formula; symmetry; method; density [g/cc]; mean NN distance [Å]; cell length a [Å]; unit cell dimension c [Å]; Li-site bond length averaged over the 6 nearest neighbours [Å]
trigonal Li2SnSTe2; P3m1, no. 156; r2SCAN; 4.824; 2.816; 3.971; 10.58; 2.926